formula  symmetry  method  result
La2PtAu2  C2/m  r2SCAN  resistivity times mean free path along worst axis 33.6 ×10⁻¹⁶ Ω m²
Hf2FeSi2  P4/mbm  r2SCAN  states at the Fermi level per eV per atom of its element (Hf 5d) 0.36; states at the Fermi level per eV per atom of its element (Fe 3d) 0.63; states at the Fermi level per eV per atom of its element (Si 3p) 0.10
Rh4SnAs3  Pm  r2SCAN  electrons per atom (filled shells, Rh 4d) 8.3; band centre from the Fermi level (filled shells, Rh 4d) -3.05 eV; electrons per atom (filled shells, Sn 5s) 1.4; band centre from the Fermi level (filled shells, Sn 5s) -8.22 eV; electrons per atom (filled shells, Sn 5p) 2.5; band centre from the Fermi level (filled shells, Sn 5p) -3.92 eV
Ca2LaBiO6  P21/c  r2SCAN + SOC  valence spin splitting 0.00 meV; valence spin splitting coefficient α 0.00 eV Å; conduction spin splitting 0.00 meV; conduction spin splitting coefficient α 0.00 eV Å